BaAg$_2$SnS$_4$ in I222, no. 23 / r²SCAN with spin–orbit coupling (remark: The undoped crystal's own electrons and holes change the coefficient by 10 μV/K or more up to 10¹⁸ per cm³ at 900 K, and the second set's often at heavier doping and lower temperature too. Those values hang on the gap, and on giving electrons and holes the same relaxation time. r2SCAN usually makes a gap too narrow. HSE06 gives these bands a gap of 1.38 eV) / intrinsic thermopower at 600 K with a scattering rate proportional to the density of states: -354 μV/K / intrinsic thermopower at 900 K with a scattering rate proportional to the density of states: -232 μV/K
KC$_3$O$_4$N$_3$ in C2/m, no. 12 / r²SCAN with spin–orbit coupling (remark: The undoped crystal's own electrons and holes change the coefficient by 10 μV/K or more up to 10¹⁸ per cm³ at 900 K, and the second set's often at heavier doping and lower temperature too. Those values hang on the gap, and on giving electrons and holes the same relaxation time. r2SCAN usually makes a gap too narrow. HSE06 gives these bands a gap of 1.61 eV) / intrinsic thermopower at 600 K with a scattering rate proportional to the density of states: 482 μV/K / intrinsic thermopower at 900 K with a scattering rate proportional to the density of states: 338 μV/K
Sr$_2$GeTe$_2$S$_2$ in P2$_1$/m, no. 11 / r²SCAN with spin–orbit coupling (remark: The undoped crystal's own electrons and holes change the coefficient by 10 μV/K or more up to 10¹⁸ per cm³ at 600 K and up to 10¹⁹ at 900 K, and the second set's often at heavier doping and lower temperature too. Those values hang on the gap, and on giving electrons and holes the same relaxation time. r2SCAN usually makes a gap too narrow. HSE06 gives these bands a gap of 0.99 eV) / intrinsic thermopower at 300 K with a scattering rate proportional to the density of states: -162 μV/K / intrinsic thermopower at 600 K with a scattering rate proportional to the density of states: -165 μV/K / intrinsic thermopower at 900 K with a scattering rate proportional to the density of states: -155 μV/K
ordered Sn$_{0.25}$Ge$_{0.25}$Si$_{0.5}$ in I$\bar{4}$2d, no. 122 / r²SCAN with spin–orbit coupling (remark: The undoped crystal's own electrons and holes change the coefficient by 10 μV/K or more up to 10¹⁹ per cm³ at 900 K, and the second set's often at heavier doping and lower temperature too. Those values hang on the gap, and on giving electrons and holes the same relaxation time. r2SCAN usually makes a gap too narrow. HSE06 gives these bands a gap of 0.97 eV) / intrinsic thermopower at 600 K with a scattering rate proportional to the density of states: 126 μV/K / intrinsic thermopower at 900 K with a scattering rate proportional to the density of states: 122 μV/K